Compound  Symmetry  Case  Functional  CQ(¹¹⁵In) [MHz]  Voronoi spin population of the atom [electrons]
bixbyite In2O3  Ia-3  Pd_In, charge 0, spin 1/2, on the In site with 6 O at a mean 2.18 Å, about Ci symmetry, nucleus: In with 6 O at 2.12 to 2.23 Å, 3.81 Å from the atom with the most spin, mean of 2 alike  r²SCAN on HSE06 geometries  -115  0.001